Compound	Case	Theory	Remark	d_Cl-Ti [angstrom]	z − z(top heavy atom of the adsorbate-free surface) [angstrom]
0.5 ML O(3-fold hollow)/Mo(110)-(2×1)	Cl atom (in Cl2Ti; bonded to Ti) of reacted TiCl4 (split into Cl2Ti (on Mo and O) and 2 × Cl (on Mo)), θ = 0.89 nm⁻²	r2SCAN+rVV10	other products may be lower	2.21	3.3
clean Si-Co-Si trilayer-terminated CoSi2(111)	Cl atom (in Cl3Ti; bonded to Ti) of reacted TiCl4 (split into Cl3Ti (on Co and Si) and Cl (on Co and Si)), θ = 0.91 nm⁻²	r2SCAN+rVV10	other products may be lower	2.23	3.2